When AgMg6ScS8 in Fm-3m is calculated with derived from HSE06, and from the study of doping limits (r²SCAN, against HSE06's band edges), the energy difference between the n-type and p-type doping limits is 0.11 eV.
We ran r²SCAN on Ti2Co3Ni3 in P-6m2 and found that its maximum atomic magnetic moment μ_max is 1.31 μ_B, its magnetization is 0.41 T, its absolute spin polarisation at the Fermi level is 55 % and its lowest energy among non-FM spin configurations, referenced to FM is 45 meV per magnetic atom.
We ran r²SCAN+U+rVV10 on a (011)-oriented surface of alpha-copper(II) metavanadate and found that its surface energy γ is 0.7 J/m^2.
We ran r²SCAN on BaLaScIrSiO3 in P4/nmm and found that its modulus of elasticity in shear is 73 GPa and its Young modulus is 184 GPa.